Task: estimate the r²SCAN+rVV10 result for the (11-20) surface of MgZrN2 (R-3m) (8.0 Å film) (remark: doubtful: it includes the strain energy of another functional's geometry).
Answer: specific surface energy 3.0 J m-2

Task: estimate the PET-MAD-S 1.6 (machine-learned potential) result for the Al2O3 (11-20) surface (#160) (9.0 Å slab).
Answer: specific surface energy 1.7 J m-2
When Al2O3 (phase not stated) is measured, the mean surface energy is 0.905 J/m² (face).

Task: estimate the PBE result for the (100) surface of In2Ga3As5 (C2) (18.5 Å film) (remark: doubtful: it includes the strain energy of another functional's geometry).
Answer: specific surface energy 0.7 J m-2

Task: estimate the SevenNet-0 (machine-learned potential) result for the Co3ZnSi5 (11-20) surface (#156) (3.8 Å slab).
Answer: specific surface energy 1.2 J m-2

Task: estimate the PBE result for the AlB2-type TiB2 (11-20) surface (10.6 Å slab) (remark: doubtful: it includes the strain energy of another functional's geometry).
Answer: specific surface energy 4.1 J m-2

Task: estimate the PBE result for the NiAs-type NiSb (10-10) surface (3.4 Å slab).
Answer: specific surface energy 0.8 J m-2

Task: estimate the MACE-MPA-0 (machine-learned potential) result for the MgCd2ZnS4 (11-20) surface (#156) (8.0 Å slab).
Answer: specific surface energy 0.3 J m-2

Task: estimate the PBE result for the (010) surface of HfZrCN (P21/m) (8.1 Å film) (remark: doubtful: it includes the strain energy of another functional's geometry).
Answer: specific surface energy 3.2 J m-2

Task: estimate the MACE-MPA-0 (machine-learned potential) result for the (100) surface of MgSiO3 (C2/m) (20.7 Å film).
Answer: specific surface energy 0.9 J m-2

Task: estimate the optB88-vdW result for the InAlAsSb (11-20) surface (#160) (8.6 Å slab) (remark: doubtful: it includes the strain energy of another functional's geometry).
Answer: specific surface energy 0.4 J m-2

Task: estimate the LDA result for the CsRb (110) surface (#221) (12.2 Å slab).
Answer: specific surface energy 0.2 J m-2

Task: estimate the PBEsol result for the InAlO3 (10-10) surface (#194) (8.5 Å slab).
Answer: specific surface energy 1.1 J m-2

Task: estimate the MACE-MPA-0+D3(BJ) (machine-learned potential) result for the (11-20) surface of InGaZnO4 (R3m) (6.7 Å film).
Answer: specific surface energy 1.3 J m-2

Task: estimate the PBEsol result for the Ta2VC3 (010) surface (#71) (4.4 Å slab).
Answer: specific surface energy 1.9 J m-2

Task: estimate the PBEsol result for the rock salt BaSe (110) surface (#225) (6.9 Å slab).
Answer: specific surface energy 0.7 J m-2

Q: What does PBE give for the (010) surface of Ni2GeSi (Pmc21) (17.2 Å film)?
A: The specific surface energy is 1.9 J m-2.